{"formula": "Co12 P7 Ta2", "sg": "P-6", "xc": "r²SCAN", "shear modulus [GPa]": 112, "tensile modulus [GPa]": 292, "lateral contraction ratio ν": 0.30, "density ρ [g/cm3]": 9.13, "bulk modulus under hydrostatic loading [GPa]": 247, "universal elastic anisotropy index": 0.03}